Computed values

As₃BiCa₈O₂ (Amm2, no. 38); SCAN (remark: doubtful: it includes the strain energy of another functional's geometry); energy of mixing from Ca4Bi2O and Ca4As2O in the I4/mmm structure 13.03 meV/atom